First-principles data

Q: What does rev-vdW-DF2 give for the dissociation of adsorbed AlHCl into adsorbed AlH and Cl on Ir(111) (remark: this method puts whole depositions too far uphill; a bond is so stretched that an adsorbate may be little more than its pieces)?
A: The reaction energy for separately adsorbed reactants and products is 1.09 eV.

Q: What does rev-vdW-DF2 give for the reaction SiF2I* → SiFI* + F* on Si-terminated tetragonal WSi2(112) (remark: not checked against measurements)?
A: The reaction energy for separately adsorbed reactants and products is -0.28 eV.

Q: What does r2SCAN+rVV10//rev-vdW-DF2 give for H atom transfer from adsorbed CH$_{3}$CH$_{2}$CH$_{3}$ to the Si-terminated TaSi$_{2}$(10-12) surface, leaving CH$_{3}$CH$_{2}$CH$_{2}$* (remark: not checked against measurements)?
A: The reaction energy for separately adsorbed reactants and products is -0.39 eV.

Q: What does RPBE//rev-vdW-DF2 give for the surface reaction CHNH* → CH* + NH* on the Si termination of TiSi(210) indexed with b < c < a (remark: not checked against measurements)?
A: The reaction energy for separately adsorbed reactants and products is -0.75 eV.

Q: What does rev-vdW-DF2 give for the reaction RhF4* → RhF3* + F* on Rh(111) (remark: this method puts whole depositions too far uphill)?
A: The reaction energy for separately adsorbed reactants and products is 0.14 eV.

Task: estimate the r2SCAN+rVV10//rev-vdW-DF2 result for the reaction of adsorbed WOCl$_{4}$ with adsorbed SiH$_{3}$ to form adsorbed WOCl$_{3}$ and SiH$_{3}$Cl on W(110) (remark: this method puts whole depositions too far uphill).
Answer: reaction energy for separately adsorbed reactants and products -0.42 eV

Q: What does optB88-vdW//r2SCAN+rVV10 give for the reaction SiMe3Cl → SiMe3* + Cl* (SiMe3Cl = chlorotrimethylsilane) on amorphous Al2O3 with 7.2 OH per nm² (1.11 nm² cell) (remark: not checked against measurements; one patch of a glass that a learned potential made; the slab has a lower form)?
A: The reaction energy from the separated reactants to the adsorbed products is -0.51 eV.

Q: What does RPBE//rev-vdW-DF2 give for the reaction MoHCp2* → MoH(Cp)* + (Cp)* on Mo(110) (remark: this method puts whole depositions too far uphill)?
A: The reaction energy for separately adsorbed reactants and products is -0.02 eV.

Task: estimate the r2SCAN+rVV10//rev-vdW-DF2 result for the reaction CH2N* → HCN* + H* on Si-terminated C54-TiSi2(111) (remark: not checked against measurements).
Answer: reaction energy for separately adsorbed reactants and products 0.15 eV

Q: What does r2SCAN+rVV10//rev-vdW-DF2 give for the surface reaction CoCl* → Co* + Cl* on the Al/Co-terminated CoAl(110) surface (remark: this method puts whole depositions too far uphill; the energy of spin polarization is rev-vdW-DF2's; the program warned about an electronic state; the slab's lower magnetic state isn't used)?
A: The reaction energy for separately adsorbed reactants and products is -0.05 eV.

Q: What does HSE06-D3(BJ)//r2SCAN+rVV10 give for the reaction O-H* + Ru(acac)2(CO)2 → O-Ru(acac)(CO)2* + Hacac (Ru(acac)2(CO)2 = bis(acetylacetonato)dicarbonylruthenium) on amorphous Ta$_{2}$O$_{5}$ with 4.7 OH per 100 Å² of surface (1.27 nm² of surface per supercell) (remark: not checked against measurements; one patch of a glass that a learned potential made; the slab has a lower form)?
A: The reaction energy from the separated reactants to the adsorbed products is -0.74 eV, the E(separated products) − E(separated reactants) is -0.73 eV and the energy required to desorb the gaseous product is 0.01 eV.

Task: estimate the r2SCAN+rVV10 result for the reaction Ru(EtCp)2 → C14H17Ru* + H* (by C-H scission; Ru(EtCp)2 = bis(ethylcyclopentadienyl)ruthenium) at a full inhibitor layer of acetic acid (bound by AcOH + OH* → C2H3O2* + H2O; 5.6 per nm²) on Cu2O(100) with 5.6 bridging OH per nm² (a model of copper's native oxide) (1.43 nm² cell) (remark: not checked against measurements; other bonds change too).
Answer: reaction energy from the separated reactants to the adsorbed products 1.26 eV

Q: What does RPBE//r2SCAN+rVV10 give for the reaction GeH4(g) → GeH3* + H* (dissociative adsorption; GeH3 goes to the Si atom and H to the As atom) at the two atoms of one dimer (bare Si and bare As) on unpassivated, adsorbate-free Si(001) surface, 2×1 (slab model with a 2.36 nm² lateral cell) (remark: not checked against measurements; other bonds change too; the product isn't quite the equation's)?
A: The product energy referenced to the separated reactants is 0.59 eV.

Q: What does ωB97M-V//r2SCAN+rVV10 give for the reaction O-Hf(C5H5)(NMe2)2* → O-Hf(C5H5)(NMeCH2)* + HNMe2 (hydrogen transfer between ligands; following O-H* + HfCp(NMe2)3 → O-Hf(C5H5)(NMe2)2* + HNMe2; the grafted Hf is bonded to one O of the surface) on α-cristobalite SiO$_{2}$(101) with single silanols (one OH per surface Si) at 4.9 per nm² (slab model with a 1.63 nm² lateral cell) (remark: not checked against measurements)?
A: The reaction energy to separated products at the most favorable site found is 1.85 eV and the ΔE$_{rxn}$ (adsorbed products, before desorption) is 0.73 eV.

Task: estimate the HSE06-D3(BJ)//r2SCAN+rVV10 with a ωB97M-V cluster correction result for the etch step (*Si)SiF3 + H2O(g) → *SiH + SiF3(OH)(g) (H2O breaking the last Si-Si back bond; once the site has reacted with 2 F2) on F/Si(100)-(2×1) with F-Si-Si-F dimers (simulation box with 1.18 nm² in-plane area) (remark: not checked against measurements; may include the relief of strain in an etched pit).
Answer: net energy change from isolated reactants to isolated products -1.28 eV, energy of reaction from infinitely separated reactants to surface-bound products prior to desorption -1.77 eV and desorption energy E$_{des}$ of the volatile product 0.49 eV

Task: estimate the RPBE//rev-vdW-DF2 result for *Co(CO)(NO) → *Co(CO) + *NO on the Si-terminated (111) facet of CoSi$_{2}$ (remark: this method puts whole depositions too far uphill).
Answer: reaction energy for separately adsorbed reactants and products -0.22 eV

Task: estimate the rev-vdW-DF2 result for the reaction Co(iPr-amd)* → Co* + iPr-amd* on Co(0001) (iPr-amd: N,N'-diisopropylacetamidinate) (remark: this method puts whole depositions too far uphill).
Answer: reaction energy for separately adsorbed reactants and products 0.10 eV

Q: What does rev-vdW-DF2//r2SCAN+rVV10 give for the reaction O-H* + Hf(NMe2)4 → O-Hf(NMe2)3* + HNMe2 (Hf(NMe2)4 = tetrakis(dimethylamido)hafnium) at a full inhibitor layer of butylamine (bound by BuNH2 + OH* → C4H10N* + H2O; 4.2 per nm²), less one molecule per cell, on amorphous HfO2 with 6.7 OH per nm² (1.19 nm² cell) (remark: not checked against measurements; one patch of a glass that a learned potential made; the separated products may be too high)?
A: The E(separated products) − E(separated reactants) is -0.68 eV.

Q: What does r2SCAN+rVV10//rev-vdW-DF2 give for the dissociation of Ti(HN(CH$_{3}$)$_{2}$)(NH)* into Ti(NH)* and HN(CH$_{3}$)$_{2}$* on N/Ti-terminated TiN(100) (remark: this method puts whole depositions too far uphill)?
A: The reaction energy for separately adsorbed reactants and products is 0.46 eV.

Task: estimate the RPBE//r2SCAN+rVV10 result for the reaction BuSH → SBu* + H* (by S-H scission; BuSH = butanethiol) on bare NiSi(010), in the setting Pnma, whose b is the shortest axis (1.13 nm² cell) (remark: not checked against measurements; the slab has a lower form).
Answer: reaction energy from the separated reactants to the adsorbed products -1.09 eV

Task: estimate the HSE06-D3(BJ)//r2SCAN+rVV10 result for the reaction O-H* + HfCpCl3 → O-HfCl3* + CpH (HfCpCl3 = trichloro(cyclopentadienyl)hafnium) on m-ZrO$_{2}$(-111) hydroxylated with 4.5 bridging OH nm⁻² (1.33 nm² of surface per supercell) (remark: not checked against measurements).
Answer: reaction energy from the separated reactants to the adsorbed products -2.59 eV, E(separated products) − E(separated reactants) -2.12 eV and energy required to desorb the gaseous product 0.47 eV

Q: What does r2SCAN+rVV10//rev-vdW-DF2 give for the reaction SiHOH* → OH* + SiH* on Si-terminated tetragonal MoSi2(112) (remark: not checked against measurements; the surface itself rearranges)?
A: The reaction energy for separately adsorbed reactants and products is -0.38 eV.

Task: estimate the rev-vdW-DF2//r2SCAN+rVV10 result for the reaction SiMe3(NMe2) → SiMe3* + NMe2* (SiMe3(NMe2) = (dimethylamino)trimethylsilane) on Ru(0001) slab carrying a complete H adlayer in the fcc hollows (1.01 nm² of surface per supercell) (remark: not checked against measurements).
Answer: reaction energy from the separated reactants to the adsorbed products 0.77 eV

Q: What does optB88-vdW//rev-vdW-DF2 give for the reaction SiH4* + Br* → SiH3* + HBr* on Si-terminated ZrSi2(021) (axes c < a < b) (remark: not checked against measurements)?
A: The reaction energy for separately adsorbed reactants and products is 0.74 eV.